{"formula": "TiMnIrSn", "sg": "F-43m", "case": "(110) surface, 4.4 Å film", "xc": "DFT-LDA", "remark": "doubtful", "calculated band gap [eV]": 0.00}
{"formula": "In2AlN3(11-20) slab", "sg": "#164", "case": "7.9-Å-thick slab", "xc": "HISS", "calculated band gap [eV]": 0.36}
{"formula": "KCrS2", "sg": "#160", "case": "Pb_Cr defect, 1 in every 7 substituted", "xc": "PBEsol+DMFT", "maximum dynamically screened moment of a d shell in the paramagnetic state [Bohr magnetons]": 3.116, "largest instantaneous d-shell magnetic moment [Bohr magnetons]": 3.326}
{"formula": "Hf4In2BN(10-10) slab", "sg": "#164", "case": "14.4-Å-thick slab", "xc": "HSE06 hybrid DFT", "N(E) within ~0.2 eV of EF [states/eV per atom]": 0.382}
{"formula": "Pd7Ag", "sg": "Fm-3m", "case": "neutral He interstitial, 32-atom cell, Pd-rich", "xc": "MS1", "remark": "doubtful: it includes the strain energy of another functional's geometry", "formation energy E_f [eV]": 3.62}
{"formula": "kotulskite (PdTe)", "sg": "P63/mmc", "case": "(10-10) surface, 14.4 Å film", "xc": "SCAN+rVV10", "calculated band gap [eV]": 0.00, "experiment": "bulk PdTe (NiAs type, P63/mmc): band gap 0 eV (a metal, no gap)"}
{"formula": "Sn3S4Se2", "case": "v_Se^{0} defect in a sheet, cell size N_atoms = 27", "xc": "rSCAN", "ionisation energy [eV]": 6.03}
{"formula": "ZrRu2Sn", "sg": "#225", "case": "v_Sn^{0} defect, 32-atom cell, chemical potentials of the pure elements", "xc": "TPSS", "remark": "doubtful: it includes the strain energy of another functional's geometry", "formation energy E_f [eV]": 5.87}
{"formula": "Na2WO4", "sg": "#141", "case": "Ta_W defect, 1 in every 4 substituted", "xc": "LAK", "calculated widest band gap in the vicinity of the Fermi level [eV]": 5.316, "calculated gap between the highest occupied and lowest unoccupied levels [eV]": 0.000}
{"formula": "Rb2AgBiCl6(100) slab", "sg": "#87", "case": "3.7-Å-thick slab", "xc": "GGA-PBEsol", "ionisation energy [eV]": 5.28}
{"formula": "PuPt5", "sg": "F-43m", "xc": "r2SCAN meta-GGA", "remark": "not the ground state", "N(E) within ~0.4 eV of EF [states/eV per atom]": 1.226, "spin polarization near EF [%]": 44.63, "maximum spin magnetic moment on a single atom [Bohr magnetons]": 4.570}
{"formula": "YbBr2(010) slab", "sg": "#58", "case": "10.1-Å-thick slab", "xc": "GGA-PBEsol", "surface energy per unit area [J/m^2]": 0.28}
{"formula": "ScTi2N3", "sg": "#71", "xc": "DFT-LDA", "N(E) within ~0.2 eV of EF [states/eV per atom]": 0.354}
{"formula": "ordered Mo0.75W0.25SiGe", "sg": "#71", "xc": "PET-OMat-S (machine-learned potential)", "bulk modulus [GPa]": 179}
{"formula": "Rh2CuSi", "sg": "#123", "case": "He_i^{0} defect, 32-atom cell, chemical potentials of the pure elements", "xc": "r2SCAN meta-GGA", "formation energy E_f [eV]": 4.11}
{"formula": "RhCu(110) slab", "sg": "#141", "case": "11.7-Å-thick slab", "xc": "GGA-PBEsol", "surface energy per unit area [J/m^2]": 2.33}
{"formula": "Co4Ni3", "sg": "P63/m", "xc": "HSE06 hybrid DFT", "N(E) within ~0.4 eV of EF [states/eV per atom]": 0.242, "spin polarization near EF [%]": -14.35, "maximum spin magnetic moment on a single atom [Bohr magnetons]": 2.163}
{"formula": "NbWAlC", "sg": "P-3m1", "case": "neutral Al-on-Nb antisite, 32-atom cell", "xc": "HSE06 hybrid DFT", "N(E) within ~0.4 eV of EF [states/eV per atom]": 0.303}
{"formula": "H3Sn2PCO3Cl2", "sg": "#2", "case": "As_C defect, 1 in every 4 substituted", "xc": "r2SCAN meta-GGA", "remark": "doubtful: it includes the strain energy of another functional's geometry", "substitutional energy [eV]": 3.43}
{"formula": "SrWO4(110) slab", "sg": "#36", "case": "7.5-Å-thick slab", "xc": "GGA-PBEsol", "surface energy per unit area [J/m^2]": 0.61}
{"formula": "Sc2InN3(010) slab", "sg": "#59", "case": "9.1-Å-thick slab", "xc": "r2SCAN+SOC", "ionisation energy [eV]": 4.03}
{"formula": "MgPtPdAl", "sg": "#216", "xc": "HSE06 hybrid DFT", "calculated band gap [eV]": 0.00}
{"formula": "Sc3HfPd4", "sg": "#166", "case": "Zr_Hf defect, 1 in every 4 substituted", "xc": "HSE06 hybrid DFT", "substitutional energy [eV]": 0.09}
{"formula": "TlAsS2", "sg": "#2", "case": "isolated sheet, 2L", "xc": "DFT-LDA", "electron effective mass [m_e]": 0.35}
{"formula": "Ru2B3", "sg": "#194", "case": "Ga_Ru defect, Ga doping level: 25%", "xc": "revTPSS", "N(E) within ~0.4 eV of EF [states/eV per atom]": 0.443}
{"formula": "Rh4NiZn", "case": "(100) surface slab, ~13 Å thick, indexed on the ordered crystal's axes", "xc": "HSE12s", "calculated band gap [eV]": 0.00}
{"formula": "FrK2NbO4", "sg": "I-42m", "case": "(100) surface, 16.2 Å film", "xc": "HSE06 hybrid DFT", "calculated band gap [eV]": 4.30}
{"formula": "AuAg4", "sg": "I4/mmm", "case": "(110) surface, 6.1 Å film", "xc": "r2SCAN meta-GGA", "surface energy per unit area [J/m^2]": 1.05}
{"formula": "Y3AlO", "sg": "#166", "xc": "r2SCAN meta-GGA", "N(E) within ~0.4 eV of EF [states/eV per atom]": 0.582}
{"formula": "CoNi2CuAl4", "sg": "#166", "case": "v_Cu^{0} defect, cell size N_atoms = 32", "xc": "r2SCAN-L", "N(E) within ~0.4 eV of EF [states/eV per atom]": 0.379}
{"formula": "V2PdAu5", "sg": "I4/mmm", "xc": "r2SCAN meta-GGA", "N(E) within ~0.4 eV of EF [states/eV per atom]": 0.749, "spin polarization near EF [%]": 64.51, "maximum spin magnetic moment on a single atom [Bohr magnetons]": 2.708}
{"formula": "SiS", "case": "S_Si^{0} defect in a sheet, silicon-rich, 48 atoms/cell", "xc": "GGA-PBEsol", "formation energy E_f [eV]": 3.28}